First-principles data

We ran r2SCAN+U on BaFe(SO<sub>4</sub>)<sub>2</sub> [P-1] and found that its magnetic moment is 0.00 μB/atom.
When BaSr2PtO6 [P21/c] is calculated with r2SCAN meta-GGA, the volume is 15.7 Å³/atom.
When Sr3Pd6Bi2Sb [P-3m1] is calculated with r2SCAN meta-GGA, the shear modulus is 18.2 GPa, the Young's modulus is 48.5 GPa, the Poisson ratio is 0.33, the density is 8.30 g/cm³, the hydrostatic bulk modulus is 43.1 GPa and the universal anisotropy index is 1.5.
We ran r2SCAN meta-GGA on the 193Ir Mössbauer resonance in Sc<sub>2</sub>IrPd [Fm-3m] and found that its isomer shift against Ir metal (Ir) is 2.00 mm/s and its quadrupole splitting (Ir) is 0.00 mm/s.